Calculated properties

At the PET-OMAD-S (machine-learned potential) level, Ag2CuIn3Sn2 (space group Pm) shows a formation energy of 0.03 eV per atom.